First-principles data

Task: estimate the DD-RSH-CAM result for a Ti interstitial defect in cubic zinc(II) sulfide.
Answer: nearest-neighbour distance dNN of Ti (neighbour: S), charge +4 2.24 Å, nearest-neighbour distance dNN of Ti (neighbour: S), charge +3 2.31 Å, nearest-neighbour distance dNN of Ti (neighbour: S), charge +2 2.60 Å and nearest-neighbour distance dNN of Ti (neighbour: Zn), charge +1 2.58 Å